{"formula": "ZrHfO4", "sg": "Pc", "case": "Al_Zr–Ta_Hf, polar orthorhombic phase, Hf and Zr in alternate (001) planes, charge 0, atom: Al with 6 O at 1.90 to 2.10 Å, part of the defect", "xc": "r2SCAN ΔSCF", "remark": "such values missed their lab check, which had only other elements", "Al 2p binding energy minus that of aluminum substituting for hafnium in charge state -1 [eV]": 0.05, "initial-state Al 2p binding-energy shift with respect to the Al_Hf defect with charge -1 [eV]": 0.03, "final-state relaxation contribution to the Al 2p BE shift (reference: Al on the Hf sublattice at charge -1) [eV]": 0.02}
{"formula": "Ni2Al3", "sg": "P-3m1", "case": "Pd migration by the vacancy mechanism, on Al's site, paired with a vacancy of Al", "xc": "optB86b-vdW on r2SCAN geometries", "remark": "not checked against measurements; the host rearranges differently round the pair and the lone vacancy; in the lowest pair an atom of Ni has filled the Al vacancy and left its own site empty", "impurity–vacancy binding energy (positive if attractive) [eV]": 0.44}
{"formula": "fluorinated m-ZrO2 (-111) surface with 18.0 F per nm²", "case": "etch step *ZrF4 + *O + HF(g) + HF(g) → *ZrF4-F + *O-H + HF(g) (HF splitting its H-F bond over ZrF4 and O, with a second HF as the proton's relay), Zr site with starting neighbours O 1.97, O 1.99, O 2.24, F 2.02, F 2.07, F 2.16, F 2.36 Å, cell area 1.33 nm²", "xc": "HSE06-D3(BJ)//r2SCAN+rVV10", "remark": "not checked against measurements; a better way to the gas may need less; the surface is metastable, as it has a lower form", "desorption energy E_des of the volatile product [eV]": 0.42}
{"formula": "clean (110) surface of tantalum", "case": "C atom (bonded to H and 2 C, and to 2 Ta of the surface; one of 5 alike) of intact adsorbed aniline, surface concentration Γ = 0.81 nm⁻²", "xc": "r2SCAN ΔSCF on r2SCAN+rVV10 geometries", "remark": "not checked against measurements", "core-level C 1s binding-energy shift (relative to C bonded to H and 2 C in gaseous aniline, a mean over 5 such atoms, after adding the adsorbate-free surface's work function) [eV]": 0.15, "initial-state part of the C 1s shift (relative to C bonded to H and 2 C in gaseous aniline, a mean over 5 such atoms, after adding the adsorbate-free surface's work function) [eV]": 2.96, "final-state (screening) part of the C 1s shift (relative to C bonded to H and 2 C in gaseous aniline, a mean over 5 such atoms, after adding the adsorbate-free surface's work function) [eV]": -2.81}
{"formula": "pristine TiC(100)", "case": "ordered monolayer of the carboxylic acid C5H10O2 (R-COOH → RCOO* + ½ H2, R = butyl), molecules packed at 3.57 per nm², 1 to a cell", "xc": "r2SCAN+rVV10 on rev-vdW-DF2 geometries", "remark": "not checked against measurements", "monolayer formation energy per molecule from the uncoated substrate and the vapor (negative values favorable) [eV]": -1.36, "bare-surface work function Φ0 [eV]": 4.57}
{"formula": "gaseous V(O)Et3", "case": "name: triethyloxovanadium", "xc": "binary-encounter-Bethe (BEB) theory on Hartree-Fock orbitals with an ωB97M-V threshold", "remark": "not checked against measurements", "σ_max (total electron-impact ionization) [Å²]": 21.2, "electron energy at the ionization cross section maximum [eV]": 78}
{"formula": "α-cristobalite SiO2(101) with a single-silanol density of 4.9 nm⁻²", "case": "reaction O-GaMe2* + glycol → O-GaMe(OCH2CH2OH)* + CH4 (co-reactant's ligand exchange; following O-H* + GaMe3 → O-GaMe2* + CH4; the grafted Ga is bonded to one O and one OH of the surface), 1.63 nm² supercell", "xc": "HSE06-D3(BJ)//r2SCAN+rVV10", "remark": "r2SCAN+rVV10 missed its lab check on barriers", "Ea (from the adsorbed state) [eV]": 1.38, "TS energy relative to isolated reactants [eV]": 0.15, "activation barrier for the reverse reaction, starting from the adsorbed products [eV]": 1.15}
{"formula": "a single Y adatom on Fe(100)", "xc": "RPBE", "closest Fe separation at the diffusion saddle point (lowest-barrier hop) [Å]": 2.52, "vertical distance above the clean surface's outermost atom at the saddle of the minimum-barrier hop [Å]": 1.68, "QTAIM (Bader) charge at the saddle point of the lowest-barrier hop [e]": 1.12, "absolute Hirshfeld spin moment of the adatom at the saddle point of the easiest hop [Bohr magnetons]": 0.27}
{"formula": "In-Ga-Zn oxide (amorphous, 1:3:6 metal atomic ratio)", "case": "Zn atom (bonded to 3 O; to 4 O without the defect; 1.55 Å from the defect) at an O vacancy with one H 3.6 Å away (charge -1; as H on metal; the missing O was bonded to 4 Zn; the metals nearest to the vacant site are Zn at 1.6 Å, In at 1.6 Å, Zn at 1.9 Å, Zn at 3.3 Å and Zn at 3.5 Å)", "xc": "HSE06 on r2SCAN geometries", "remark": "such values missed their lab check; a learned potential made the glass; metals trap two of the electrons, and in HSE06 such forms are almost never as stable as charge +1", "C_Q (e²qQ/h) of ⁶⁷Zn [MHz]": -26.2}
{"formula": "C", "sg": "Fd-3m", "case": "Rh_C, charge 0, spin 1/2, about C3v symmetry, nucleus: C with 4 C at 1.49 to 1.56 Å and 1 Rh at 2.49 Å, 1.49 Å from the atom with the most spin, mean of 3 alike", "xc": "r2SCAN on HSE06 geometries", "integrated spin magnetization in the atom's Voronoi volume [electrons]": -0.001}
{"formula": "ferroelectric orthorhombic HfO2", "case": "La_Hf–Zr_Hf, charge 0, spin 1/2, about C1 symmetry, nucleus: Hf with 7 O at 2.03 to 2.26 Å, 4.01 Å from the atom with the most spin", "xc": "HSE06", "remark": "a lower, rearranged state exists; the electron may be partly the host's own; the isotropic part lacks core polarization", "isotropic hyperfine coupling constant of ¹⁷⁷Hf [MHz]": 13.4, "dipolar ¹⁷⁷Hf hyperfine coupling constant T (A∥ = a_iso + 2T) [MHz]": 5.00}
{"formula": "aqueous conversion of [Fe(NH2OH)2(H2O)4]²⁺ (octahedral, quintet, ligand bound by 1 O on N and 1 amine N, protonated at O on N and amine N) to [Fe(NH2OH)2(H2O)4]²⁺ (octahedral, quintet, ligand bound by 2 O on N, protonated at amine N ×2)", "case": "ligand, in any protonation state: hydroxylamine", "xc": "ωB97M-V/SMD//B3LYP-D4 with 12 explicit outer waters and a learned potential's vibrations", "remark": "not checked against measurements; unsure by about 10 kJ/mol", "ΔG°(25 °C) [kJ/mol]": 7.0}